{"compound": "interfacial S hop along Si(III)-O-Si(III) in Si(110)/SiO2 (model D, site 13, bridge angle 137°)", "method": "hybrid DFT (HSE06)", "formation energy with the atom's chemical potential taken in crystalline Si [eV]": 1.21, "reaction energy of the hop [eV]": 0.04, "hopping barrier [eV]": 0.53}
{"compound": "Pt migration along Si²⁺–O–Si⁴⁺ at the Si(110)/SiO2 interface under +0.5% strain (model D, across 30, ∠Si–O–Si = 163°)", "method": "HSE06 (CP2K, on relaxed structures, arrangements: 3)", "formation energy with the atom's chemical potential taken in crystalline Si [eV]": 2.20}
{"compound": "Si(0)-Si(III)-O hop of C at the interface of (110) silicon with SiO2 (structural model H, entry 17, 2.34 Å Si-Si bond, 129° Si-O-Si angle)", "method": "r2SCAN (VASP, relaxed, mesh: 4)", "formation energy with the atom's chemical potential taken in crystalline Si [eV]": 1.79}
{"compound": "He migration along the Si⁰-Si¹⁺-O pathway at the Si(110)/SiO2 interface (model B, entry 28: Si-Si bond length 2.34 Å, Si-O-Si bond angle 133°)", "method": "hybrid DFT (HSE06)", "formation energy with the atom's chemical potential taken in crystalline Si [eV]": -1.23, "reaction energy of the hop [eV]": 0.430, "hopping barrier [eV]": 0.48}
{"compound": "P hopping along Ge(for Si¹⁺)-O-Si⁴⁺ at a Si(111)/SiO2 interface, model A (across 35: Si-O-Si 151°)", "method": "hybrid DFT (HSE06)", "formation energy with the atom's chemical potential taken in crystalline Si [eV]": 1.67}
{"compound": "O atom jumping along Si(0)–Si(III)–O in Si(110)/SiO2 interface model H (entry 52, d(Si–Si) = 2.31 Å, ∠Si–O–Si = 146°) at a strain of +1.0%", "method": "hybrid DFT (HSE06)", "formation energy with the atom's chemical potential taken in crystalline Si [eV]": -1.25, "reaction energy of the hop [eV]": 5.19}
{"compound": "Si migration along O-Si⁴⁺-O at the Si(110)/SiO2 interface under -0.1% strain (model A, around site 12, Si-O-Si angles 131° and 129°)", "method": "HSE06 (VASP, on a learned potential's structure, cutoff ev: 600, fock grid: Normal)", "formation energy with the atom's chemical potential taken in crystalline Si [eV]": 3.92}
{"compound": "Si diffusion step via Si(3+)–Ge–O, where Ge replaces another Si(3+), in amorphous SiO2 with one O vacancy (entry 6, Si–Si bond length 2.32 Å, Si–O–Si bond angle 155°) strained by -2.2%", "method": "hybrid DFT (HSE06)", "formation energy with the atom's chemical potential taken in crystalline Si [eV]": 3.39, "reaction energy of the hop [eV]": -0.830, "hopping barrier [eV]": 1.14}